Simulation summary

Be2SnGeAs4 [I-4], H_i by r2SCAN with HSE06 band edges => (+1/-1) charge transition level above the VBM 0.84 eV, (+1/-1) charge transition level below the CBM 0.46 eV